Computed values

polar Pca2₁ phase of HfO<sub>2</sub> with 6.25 cat.% Y and compensating vacancies on 1.56% of O sites, (111)-oriented film at -3% epitaxial strain, biaxial, one Hf<sub>30</sub>Y<sub>2</sub>O<sub>63</sub> special quasirandom structure, uniform switching in which polar layers become spacers and vice versa by LDA (remark: not checked against measurements) -> polarisation switching barrier 45.4 meV per formula unit, energy of the switched state relative to the initial state, with the dopant sites unchanged 20.4 meV per formula unit, half of the polarisation reversal 2P_s along the c-axis 56.9 μC/cm2
Be-Zr co-doped wurtzite GaN with 4.17% Be and 4.17% Zr on the cation sites, unstressed, disorder represented by a single Ga<sub>44</sub>Be<sub>2</sub>Zr<sub>2</sub>N<sub>48</sub> quasirandom cell by r2SCAN+rVV10 (remark: the same calculation in HSE06 missed its lab check) -> computed E<sub>g</sub> (counting any defect levels) 2.44 eV
YCoSi<sub>2</sub> (space group Cmcm) by RPBE (remark: not checked against measurements) -> EPC constant λ 0.487, transport e-ph coupling strength in the a direction, λ<sub>tr</sub>,a 0.478, transport electron-phonon coupling constant λ<sub>tr</sub> along b 0.528, transport electron-phonon coupling constant λ<sub>tr</sub> along c 0.486, logarithmic mean phonon energy, ω<sub>log</sub> 18.3 meV
HfZrO4 (space group P-1), Re on Zr's site, an ordered alloy by DD-RSH-CAM -> Re–O nearest-neighbour bond length for charge +3 1.79 Å, Re off-site displacement, q = +3 0.05 Å, Re–O nearest-neighbour bond length for charge +2 1.84 Å, Re off-site displacement, q = +2 0.05 Å, Re–O nearest-neighbour bond length for charge +1 1.94 Å, Re off-site displacement, q = +1 0.05 Å
Ti (space group P63/mmc), Cl migration by the interstitial mechanism by RPBE on rescaled r2SCAN geometries (remark: not checked against measurements) -> classical energy barrier to three-dimensional migration (no ZPE) 1.45 eV, migration energy E<sub>m</sub> for three-dimensional diffusion including r2SCAN ZPE 1.43 eV
pentatitanium trisilicide (space group P6<sub>3</sub>/mcm), Ir impurity, Δμ<sub>i</sub> ≤ 0 and vacancy E<sub>f</sub> ≥ 0 as the only bounds on the rich limits, no limits from other compounds by PBEsol on r2SCAN geometries (remark: not checked against measurements; this route is in doubt) -> Q<sub>int</sub> (equilibrium, Ti-rich, from the most stable site) 2.22 eV, Q<sub>int</sub> (equilibrium, Si-rich, from the most stable site) 2.37 eV
α-cristobalite SiO<sub>2</sub>(101) surface with 4.9 single silanol groups per nm², band of the bend of OH bonded to Si (mixed with the Si-O stretch of O bonded to B and Si; Si-O stretch of OH bonded to Si; 2 modes per cell) at the reacting site after the step O-H* + BCl3 → O-BCl2* + HCl, in-plane cell area of 1.6 nm² by r2SCAN+rVV10 (remark: not checked against measurements; the product may have lower forms) -> out-of-plane IR intensity per cell 58 km/mol
alpha-quartz GeO2 (space group P3121), P on Ge's site next to Y on Ge's site, charge 0, C1 symmetry, local vibrational mode: the 6th highest of 9, in a phonon gap by r²SCAN -> inclination to the c axis of the motion of the phosphorus atom in the defect 35 degrees
sixfold-coordinated site on GaF<sub>3</sub>(01-12), reaction Ga* + F* + Si(CH3)3(OCH3)(g) → Ga(OCH3)* + SiF(CH3)3(g) at a top Ga atom (originally bonded to 6 F), surface area of 2.01 nm² per cell by rev-vdW-DF2//r2SCAN+rVV10 (remark: not checked against measurements; a state may be metastable) -> reaction energy of the ligand's uptake -0.78 eV
P_In near the interface of pseudomorphic In<sub>0.5</sub>Ga<sub>0.5</sub>As on InP(001), 6.8 Å from the interface 1 plane, in InP, coordinated to 4 P by HSE06 (remark: one site in one model; this method missed its lab check) -> isotropic P-31 HFC of the atom with the most spin, q = -1 1445.5 MHz
oxygen vacancy with H added, close to the interface between Al<sub>2</sub>O<sub>3</sub> and As-terminated In<sub>0.5</sub>Ga<sub>0.5</sub>As(001), 2.8 Å into amorphous Al<sub>2</sub>O<sub>3</sub> from interface 1, the upper As-terminated In<sub>0.5</sub>Ga<sub>0.5</sub>As(001) face against Al<sub>2</sub>O<sub>3</sub> by HISS (remark: one site in one model; not checked against measurements) -> defect passivation energy with a reservoir of H<sub>2</sub> molecules and a mid-gap Fermi level in In<sub>0.5</sub>Ga<sub>0.5</sub>As (negative for an exothermic reaction) -0.33 eV
V_O near an interface of ZrO<sub>2</sub>/SiO<sub>2</sub>/Si(001), 1.8 Å into the amorphous ZrO2 from interface 3, the second interface of SiO2 with ZrO2, at a site bonded to 3 Zr, Fermi level at the VBM of Si, against O2 molecules by HSE06 (remark: one site in one model; not checked against measurements) -> formation energy for a defect charge of +1 5.24 eV, formation energy for a defect charge of 0 6.53 eV
gallium mononitride, defect pair of Mn on the Ga site and a Ga-site vacancy, charge +2, spin 5/2, about Cs symmetry, nucleus: N with 3 Ga at 1.93 to 1.94 Å, 5.13 Å from the atom with the most spin by r2SCAN on HSE06 geometries (remark: a state with opposed spins is lower; the ground state is unsure) -> quadrupolar coupling constant C<sub>Q</sub> for nitrogen-14 4.22 MHz, spin density integrated over the atom's Voronoi cell 0.851 electrons
amorphous In-Zn-O with In:Zn = 1:1, O atom (bonded to 3 In and 1 Zn; 3.11 Å from the defect) at an O vacancy holding one H (charge +1; as H on metal; the missing O was bonded to 3 In and 1 Zn; nearest metals Zn at 1.8 Å, In at 2.2 Å, In at 2.3 Å, In at 2.8 Å and In at 2.9 Å) by r²SCAN (remark: such values missed their lab check; a learned potential made the glass) -> electric quadrupole coupling constant C_Q of the O-17 nucleus -3.02 MHz, quadrupolar asymmetry 0.31
a-In–Ga–Zn–O with cation ratio In:Ga:Zn = 4:1:1, Ga atom (with a share of the trapped electrons; neighbours O at 1.86, 1.88 and 2.00 Å; nearest metal Zn at 2.44 Å; 4.07 Å from the defect) at interstitial H (charge -1; as a hydroxyl; nearest metals Zn at 2.4 Å, In at 2.7 Å, In at 3.1 Å, Ga at 3.1 Å and Ga at 3.2 Å) by r²SCAN (remark: a learned potential made the glass; it may ionize in a larger cell; metals trap two of the electrons, and in HSE06 such forms are almost never as stable as charge +1; includes a lasting rearrangement of the glass) -> change in s-orbital occupation in the atomic sphere relative to the same atom in the defect-free structure 0.15
a single Zr adatom at a close-packed step of Ta(110) by RPBE (remark: the same calculation in r2SCAN+rVV10 missed its lab check on barriers) -> migration barrier on the upper terrace, by hopping 0.259 eV, E<sub>a</sub> for hopping along the step foot 0.316 eV, step-edge crossing barrier for a downward hop, referenced to the adatom at the upper edge 1.482 eV, excess energy of the hop-down transition state over the terrace-hop transition state 1.212 eV, descent saddle-point energy for the exchange mechanism, relative to the upper-edge adsorption site 0.551 eV, Ehrlich-Schwoebel (ES) barrier, exchange mechanism, as descent saddle minus terrace saddle 0.282 eV
gallium monoarsenide, defect pair of C on the As site and an As-site vacancy, charge +2, Cs symmetry, atom: the defect's C, with 4 Ga as neighbours by r²SCAN -> on-site force constant along the stiffest axis (all other atoms fixed) 16.3 eV/Å², on-site force constant along the intermediate principal axis (all other atoms fixed) 13.7 eV/Å², self-force constant along the softest principal axis with the rest of the lattice frozen 10.8 eV/Å²
hydroxylated (001) surface of anatase TiO<sub>2</sub>, bearing 4.7 terminal OH groups per square nanometre, reaction (O)2Ti(OiPr)2* + H2O → (O)2Ti(OH)(OiPr)* + iPrOH (co-reactant's ligand exchange; following O-H* + Ti(OiPr)4 → O-Ti(OiPr)3* + iPrOH and then O-H* + O-Ti(OiPr)3* → (O)2Ti(OiPr)2* + iPrOH; the grafted Ti is bonded to two O of the surface), A = 1.28 nm² per surface cell by RPBE//r2SCAN+rVV10 (remark: not checked against measurements) -> adsorption energy of the reactant before it reacts (negative values mean binding) -0.06 eV, reaction energy from separated reactants to separated products 0.04 eV, reaction energy ΔE, separated reactants → adsorbed products (before desorption) 0.19 eV, energy of desorption of the gaseous product -0.15 eV
gas-phase conversion of WOCl<sub>3</sub>I to WOCl<sub>2</sub>I<sub>2</sub> via protonolysis by HI with release of HCl by transition-state theory with Eckart tunneling on r2SCAN-D4//ωB97X-D3(BJ) (remark: the same calculation in ωB97M-V missed its lab check on rates) -> log10(k<sub>∞</sub>/cm³ molecule⁻¹ s⁻¹) at 100 °C -20.4, log10(k<sub>∞</sub>/cm³ molecule⁻¹ s⁻¹) at 200 °C -19.0, log10(k<sub>∞</sub>/cm³ molecule⁻¹ s⁻¹) at 300 °C -18.1, log10(k<sub>∞</sub>/cm³ molecule⁻¹ s⁻¹) at 400 °C -17.4
Mo (space group Im-3m), Cl-O pair (Cl on Mo's site and interstitial O), 108-site supercell by RPBE on rescaled r2SCAN geometries (remark: not checked against measurements; the interaction reaches far, so further shells and periodic images may matter; only an order of magnitude, with no vibrational entropy) -> base-10 logarithm of the mass-action constant for pair formation at 100 °C (dilute solution, concentrations per host atom) 24.1, base-10 logarithm of the mass-action constant for pair formation at 400 °C (dilute solution, concentrations per host atom) 13.1
theta-aluminum(III) oxide, defect pair of F on the O site and Ga on the Al site, charge 0, spin 1/2, on the Al site with 4 O at a mean 1.77 Å and the O site with 3 Al at a mean 1.83 Å, about Cs symmetry, nucleus: O with 3 Al at 1.76 to 1.88 Å, 3.19 Å from the atom with the most spin, mean of 2 alike by HSE06 (remark: this charge is never the stable one) -> l = 1 component of the spin population in the atom's PAW sphere 0.009 electrons
aluminium nitride, defect pair of Hf on the Al site and Zn on the Al site, charge +1, spin 1/2, about Cs symmetry, nucleus: N with 3 Al at 1.90 Å and 1 Zn at 2.19 Å, with the most spin by HSE06 -> l = 1 component of the spin population in the atom's PAW sphere 0.404 electrons
amorphous In-Zn-O with In:Zn = 1:2, In atom (bonded to 4 O; to 5 O without the defect; 2.76 Å from the defect) at an O vacancy (charge +2; the missing O was bonded to 1 In and 3 Zn; nearest metals Zn at 2.0 Å, Zn at 2.1 Å, Zn at 2.5 Å, In at 2.8 Å and In at 2.9 Å) by LAK on r2SCAN geometries (remark: such values missed their lab check, which had only other elements; a learned potential made the glass; includes a lasting rearrangement of the glass) -> C_Q(¹¹⁵In) 208 MHz
adsorbate-free Ru (0001) facet, C atom (bonded to H, 2 C and Ru; one of 5 alike) of intact adsorbed (benzene)(1,3-cyclohexadiene)ruthenium, 0.99 nm⁻² coverage by r2SCAN on r2SCAN+rVV10 geometries (remark: partly dissociated, with a bond stretched by over 18%) -> ground-state Bader charge of C -0.06 e, initial-state C 1s CLS range over like atoms (max − min) 0.37 eV